Computed values

RuCu$_{2}$Al in F$\bar{4}$3m by RPA@r2SCAN => heat of formation -0.2 eV/atom
B2 MgLa in Pm-3m by DFT-PBEsol => N(E) within ~0.2 eV of E$_{F}$ 1.007 states/eV per atom, Fermi velocity averaged over the Fermi surface 3.743 10⁵ m/s, G$_{H}$ 21.88 GPa, VRH Young's modulus 54.86 GPa, elastic tensor component C$_{11}$ 49.04 GPa, elastic tensor component C$_{12}$ 31.18 GPa
Cs$_{2}$AlGaF$_{8}$ in I4/mmm by PET-MAD-S 1.6+D3(BJ) (machine-learned potential) => G$_{H}$ 36.63 GPa, VRH Young's modulus 91.45 GPa, highest Γ-point phonon frequency of the simulation cell 693.0 cm⁻¹, Poisson's ratio from the Hill-averaged bulk and shear moduli 0.248, v$_{L}$ (polycrystal) 4.857 km s⁻¹, v$_{t}$ (polycrystal) 2.811 km s⁻¹
TiPtSSe$_{3}$ in Pm, (100) biaxial strain, ε = +1.5% by rVV10 => lowest zone-center optical phonon frequency (negative if imaginary) 81.31 cm⁻¹
InCoF$_{6}$ in R$\bar{3}$ by HLE17 => net spin moment 0.5 μB/atom
ZrSeTe in C2/m, -0.8% uniaxial strain along [100] by vdW-DF-cx => N(E) within ~0.2 eV of E$_{F}$ 0.136 states/eV per atom
Ca$_{6}$SnSe$_{2}$S$_{6}$ in Fm$\bar{3}$m by DFT-r2SCAN => heat of formation -2.0 eV/atom
Ti$_{6}$BSi$_{2}$ in P$\bar{6}$2m by DFT-PBEsol => heat of formation -0.7 eV/atom